Computed values

1. Zr$_2$VW$_3$ in P4/mmm: rev-vdW-DF2 (remark: doubtful: it includes the strain energy of another functional's geometry) ΔH$_f$ 0.20 eV atom⁻¹